With r2SCAN, we obtain for trigonal C₂Si (P-3m1) ((0001) biaxial strain, ε = +1%) an energy relative to the unstrained cell of 3.086 meV/atom and a mean in-plane stress, positive in tension of 5.725 GPa.

With PET-OMat-S (machine-learned potential), we obtain for a two-dimensional crystal of Bi₂Sb₄Se₆Te₃ (under an in-plane biaxial strain of -2.4%) an energy relative to the unstrained cell of 7.607 meV/atom and a mean in-plane stress, positive in tension of -1.659 N/m.

With r2SCAN+D3(BJ), we obtain for WMoS2Se2 (P-6m2) (+0.5% uniaxial strain along [1-100]) an energy relative to the unstrained cell of 0.279 meV/atom and a uniaxial stress, positive in tension of 1.022 GPa.

Calculations on rhombohedral Co₄GeSi₃ (R3) (uniaxial strain ε = +1% along [11-20]) with LDA yield an energy relative to the unstrained cell of 0.990 meV/atom and a uniaxial stress, positive in tension of 2.973 GPa.

Calculations on monoclinic AsIn₄P₃ (Cm) ((010) biaxial strain, ε = +0.5%) with GFN1-xTB (tight binding) yield an energy relative to the unstrained cell of 0.403 meV/atom and a mean in-plane stress, positive in tension of 0.495 GPa.

With r2SCAN, we obtain for 4H-CSi ((0001) biaxial strain, ε = +1.2%) an energy relative to the unstrained cell of 5.174 meV/atom and a mean in-plane stress, positive in tension of 7.114 GPa.

Calculations on W3MoS6Te2 (Pm) (+1.5% biaxial strain in the (001) plane, other dimensions held) with PET-OMAD-S+D3(BJ) (machine-learned potential) yield an energy relative to the unstrained cell of 6.593 meV/atom and a mean in-plane stress, positive in tension of 3.729 GPa.

With PET-MAD-S 1.6 (machine-learned potential), we obtain for anatase TiO2 (I41/amd) (+1.2% uniaxial strain along [001]) an energy relative to the unstrained cell of 0.539 meV/atom and a uniaxial stress, positive in tension of 1.304 GPa.